Simulation summary

- CH3OH(ads) on Ru(0001) precovered with cyclopentadienyl (Cp) groups at 1.3 per nm², slab cell with a surface area of 1.59 nm²: rev-vdW-DF2 (remark: this method missed its lab check on clean surfaces; the clean surface's cell may differ in width) ΔE_ads relative to the clean surface (positive = weaker adsorption) 0.08 eV
- SiH3SiH2 adsorbed on the Mo(321) surface with 1.8 preadsorbed acetylacetonate ligands per nm², 1.67 nm² cell, acac: acetylacetonate: RPBE//rev-vdW-DF2 (remark: the same calculation in rev-vdW-DF2 missed its lab check on clean surfaces; an adsorbate has partly split; an adsorbed state may be short-lived; the layer has a lower arrangement that the search missed; the clean surface was searched harder than the layer; the clean surface's cell may differ in width) ΔE_ads relative to the clean surface (positive = weaker adsorption) 1.44 eV
- SiHCl3 adsorbed on Si-terminated C54-TiSi2(111) precovered with 3.9 (Cp) per nm², slab cell with a surface area of 1.82 nm²: rev-vdW-DF2 (remark: this method missed its lab check on clean surfaces; a pose with a barely broken bond is lower; an adsorbed state may be short-lived; the layer has a lower arrangement that the search missed; the clean surface's cell may differ in width) ΔE_ads relative to the clean surface (positive = weaker adsorption) -0.01 eV
- H adatom on Ir(111) precovered with 2.5 hexafluoroacetylacetonate per nm², 1.61 nm² cell, hfac: hexafluoroacetylacetonate: rev-vdW-DF2 (remark: this method missed its lab check on clean surfaces; the clean surface's cell may differ in width) ΔE_ads relative to the clean surface (positive = weaker adsorption) 0.04 eV